First-principles data

Compound  Space group  System  Theory  Minimum optical phonon frequency ω$_{min}$ at the Γ point (imaginary modes negative) [cm⁻¹]
SrCaMgS$_3$  No. 15  at the lattice parameters of SrCaMgSe$_3$  r²SCAN  -143.7
YIrCoSi$_2$  No. 119  -  HSE  146.8